Calculated properties

monoclinic FeNbTa4 (space group C2/m, #12) by PBEsol+DMFT -> largest lasting moment of a d shell in the paramagnet 0.348 μB, largest instantaneous moment of a d shell 1.793 μB, mass enhancement of the quasiparticles 1.172
cubic CoIrSiTi(1 1 0) surface (space group F-43m, #216), 10.4 Å thin film by PBEsol+DMFT (remark: not the ground state) -> largest lasting moment of a d shell in the paramagnet 1.048 μB, largest instantaneous moment of a d shell 1.573 μB
RbFeO6I (space group P312) by PBEsol+DMFT -> largest lasting moment of a d shell in the paramagnet 2.031 μB, largest instantaneous moment of a d shell 2.343 μB
cubic Pd12W (space group Im-3, #204) by PBEsol+DMFT -> largest lasting moment of a d shell in the paramagnet 0.034 μB, largest instantaneous moment of a d shell 0.709 μB, mass enhancement of the quasiparticles 1.078
orthorhombic Al5CoCu2Ru(0 1 0) surface (space group Imm2, #44), 18.5 Å thin film by PBEsol+DMFT -> largest lasting moment of a d shell in the paramagnet 0.558 μB, largest instantaneous moment of a d shell 1.573 μB, mass enhancement of the quasiparticles 1.378
Sr2CuO3 (space group Immm) by PBEsol+DMFT -> largest lasting moment of a d shell in the paramagnet 0.131 μB, largest instantaneous moment of a d shell 0.758 μB
tetragonal FeMnSn4 (space group I422, #97) by PBEsol+DMFT -> largest lasting moment of a d shell in the paramagnet 2.830 μB, largest instantaneous moment of a d shell 3.152 μB
monoclinic O4TiV (space group P21/m, #11) by PBEsol+DMFT -> largest lasting moment of a d shell in the paramagnet 0.962 μB, largest instantaneous moment of a d shell 1.580 μB
chalcopyrite ZnSnAs2 (space group I-42d), Co substituting for Sn, 1 in 10 by PBEsol+DMFT -> largest lasting moment of a d shell in the paramagnet 0.531 μB, largest instantaneous moment of a d shell 1.469 μB
half-Heusler GePtTi by PBEsol+DMFT -> largest lasting moment of a d shell in the paramagnet 0.041 μB, largest instantaneous moment of a d shell 1.573 μB
Nb2MoVS8 (space group P-6m2), P substituting for S (site 2 of 4), 1 in 24 by PBEsol+DMFT -> largest lasting moment of a d shell in the paramagnet 0.564 μB, largest instantaneous moment of a d shell 1.838 μB
hexagonal GeRu3 (space group P63/mmc, #194) by PBEsol+DMFT -> largest lasting moment of a d shell in the paramagnet 0.262 μB, largest instantaneous moment of a d shell 1.571 μB, mass enhancement of the quasiparticles 1.328
cubic Ga2NV3 (space group P4132, #213), F atom occupying a N lattice site (F_{N}), 1 in every 4 substituted by PBEsol+DMFT -> largest lasting moment of a d shell in the paramagnet 0.302 μB, largest instantaneous moment of a d shell 1.880 μB
MnTiF6 (space group Fm-3m) by PBEsol+DMFT -> largest lasting moment of a d shell in the paramagnet 4.906 μB, largest instantaneous moment of a d shell 4.915 μB
orthorhombic CrHfP(0 0 1) surface (space group Pnma, #62), 3.7 Å thin film by PBEsol+DMFT -> largest lasting moment of a d shell in the paramagnet 0.785 μB, largest instantaneous moment of a d shell 2.219 μB, mass enhancement of the quasiparticles 1.593
MnFe2CoNi2 (space group P4/mmm) by PBEsol+DMFT -> largest lasting moment of a d shell in the paramagnet 2.131 μB, largest instantaneous moment of a d shell 2.766 μB